DFT results

MoO2Cl2 adsorbed on Si-terminated tetragonal MoSi2(112) precovered with 6.5 CH3 per nm², 1.24 nm² cell
functional: rev-vdW-DF2
remark: the surface itself rearranges; the layer rearranges into a higher form than its reference, and a lower one may exist; it may split as it lands; the layer has a lower arrangement that the search missed; may include a further rebuilding of the surface
nearest surface Si distance from adsorbate Mo: 2.52 Å
shortest Mo(adsorbate)–Mo(surface) bond length: 3.05 Å
nearest surface Si distance from adsorbate Cl: 2.25 Å
nearest surface Si distance from adsorbate O: 1.74 Å
nearest surface Mo distance from adsorbate O: 2.11 Å
maximum Mo-Cl bond length within the adsorbate: 2.56 Å